DFT results

Hf3NbO8 in P4/mmm | MACE-MPA-0 (machine-learned potential) | elastic modulus C44: 51.63 GPa | ν_VRH: 0.330 | speed of sound (longitudinal, polycrystalline): 6.438 km/s | polycrystalline transverse sound velocity: 3.247 km/s | θ_D^el: 490.0 K